Within r²SCAN+rVV10, MgGa$_3$ [I-42d, no. 122] is found to have a net magnetic moment μ of 0.0 Bohr magnetons per atom.
Hf3Hg2B5 [P-3m1] was studied in r2SCAN, where its net magnetic moment μ equals 0.0 Bohr magnetons per atom.
Within r2SCAN, Ti$_2$Au$_3$C [P-3m1, no. 164] is found to have a ΔH$_f$ of -0.6 eV per atom.
Au2InGe3As [Pmma] was studied in r2SCAN, where its elastic shear modulus equals 31 GPa and its Young's modulus E equals 82 GPa.
Within r2SCAN, IrPt$_6$CuSi$_4$ [P-42m, no. 111] is found to have a net magnetic moment μ of 0.0 Bohr magnetons per atom.
Within RPBE, the Li$_2$RhAs(111) surface [F-43m, no. 216] is found to have a RPBE adsorption energy of C of 3.30 eV.
the ordered W$_{0.5}$Mo$_{0.5}$O$_3$(001) surface [P-1, no. 2] was studied in r2SCAN, where its E$_{surf}$ equals 0.4 J m-2.
Cu$_3$Pb [P4/nmm, no. 129] was studied in r2SCAN, where its Wulff-averaged surface energy equals 0.55 J m-2, its Wulff area ratio A$_{hkl}$/A$_{total}$ for the dominant form equals 60 %, its equilibrium crystal shape (ECS) flatness equals 3.48, its equilibrium crystal shape (ECS) elongation equals 1, its Wulff crystal sphericity equals 0.73 and its energy of formation of a 5 nm nanocrystal equals 0.203 eV per atom.
Within r²SCAN+rVV10, Rb4AsBr3 [P21, #4] is found to have a ρ of 3.54 g/cm³, an E$_{hull}$ (compound itself excluded from the hull) of 20 meV/atom and a cohesive energy per atom of 2.97 eV per atom.
Within r²SCAN+U+rVV10, Cu$_5$Al$_5$GeO$_{12}$ [P2/m, no. 10] is found to have an elastic shear modulus of 70 GPa and a Young's modulus E of 185 GPa.
Within r2SCAN, TiV$_2$W$_4$Hg [P4/nmm, no. 129] is found to have a ΔH$_f$ of -0.1 eV per atom.
Zr8Pb2C7 [R-3m] was studied in PBEsol, where its ρ equals 8.06 g/cm³, its E$_{hull}$ (compound itself excluded from the hull) equals 41 meV/atom and its DOS at E$_F$ equals 0.27 per eV per atom.
Within r2SCAN, the (100) surface of Fe2Pd2PtAl [P2/m] is found to have an E$_{surf}$ of 1.8 J m-2.
the ZrNiGe(11-21) surface [P-62m, no. 189] (without spin polarization) was studied in r²SCAN+rVV10, where its E$_{surf}$ equals 2.0 J m-2.
Within r2SCAN, Al$_7$IrW$_{12}$O$_{48}$ [P1, no. 1] is found to have a ρ of 5.26 g/cm³, an E$_{hull}$ (compound itself excluded from the hull) of 27 meV/atom and a cohesive energy per atom of 6.37 eV per atom.
Within r²SCAN, from the Fermi surface, ScNi$_4$Zn [F-43m, no. 216] is found to have a direction-averaged plasma frequency of 4.02 eV.
CaCoB$_2$ [Pnma, no. 62] was studied in r2SCAN, where its ρ equals 4.35 g/cm³, its E$_{hull}$ (compound itself excluded from the hull) equals 156 meV/atom, its cohesive energy per atom equals 5.01 eV per atom and its DOS at E$_F$ equals 0.05 per eV per atom.
Y2AgGa [Fm-3m] was studied in r2SCAN, where its mean atomic volume equals 23 Å^3/atom.
Within rev-vdW-DF2, SrNdGaO$_4$ [Cmcm, no. 63] (remark: 4f moments left out) is found to have a net magnetic moment μ of 0.0 Bohr magnetons per atom.
KAsTeO6 [P-31c] was studied in r2SCAN, where its compression modulus equals 66 GPa.
Within r²SCAN+rVV10, the SrSb$_3$S$_3$Br$_5$(100) surface [P1, no. 1] (remark: may be polar) is found to have an E$_{surf}$ of 0.2 J m-2.
MgInGaF$_6$ [Pnma, no. 62] was studied in HSE06, where its calculated min. direct gap equals 5.15 eV and its calculated band gap in the presence of spin-orbit coupling equals 5.08 eV.
Within r²SCAN+rVV10, the Tl$_2$CaS$_4$(0001) surface [R-3m, no. 166] is found to have an E$_{surf}$ of 0.1 J m-2.
Hf$_3$Zn$_3$N [Fd-3m, no. 227] was studied in r2SCAN, where its net magnetic moment μ equals 0.0 Bohr magnetons per atom.